Computed values

## TaMoIr2 (Cmmm)
AM05 results
D(E) averaged from about 0.2 eV below to about 0.2 eV above EF: 0.756 states/eV per atom
mean magnitude of the group velocity on the Fermi surface: 5.309 10⁵ m/s

## indium aluminum phosphide In₂Al₅P₇ (I-4m2), using the In₂Al₅As₇ cell parameters
DFT-r2SCAN results
average distance from each atom to its closest neighbor: 2.489 Å
mean distance d_avg of the 4 nearest atoms from the P site: 2.512 Å

## Zr2RuHg (P4/mmm)
DFT-PBEsol results
lowest optical phonon frequency at Γ (imaginary shown as negative): 80.34 cm⁻¹

## barium aluminum carbide BaAl₂C₂ (P-3m1)
r²SCAN+SOC results
volume: 15.3 Å³/atom